Simulation summary

AlTaNi2 (211) surface (space group Fm-3m, #225), no spin
functional: r2SCAN
work function: 4.23 eV

Fe5Ir3 (space group Cmmm), (111) surface
functional: r2SCAN+rVV10
work function: 4.61 eV

AlMg (101) surface (space group P4/mmm, #123)
functional: r2SCAN
work function: 3.77 eV

Mo2Th2C3 (20-1) surface (space group C2/m, #12)
functional: r2SCAN
work function: 2.50 eV

Sr4CaSi3 (space group I4/mcm), (112) surface
functional: r2SCAN
work function: 2.13 eV

ZnTi3O (201) surface (space group P4/mbm, #127)
functional: PBEsol
work function: 4.26 eV

TlEr3S (102) surface (space group Pnma, #62)
functional: r2SCAN
work function: 3.54 eV

Cr2Mn3Ga (space group P4/mmm), (103) surface
functional: r2SCAN
work function: 4.55 eV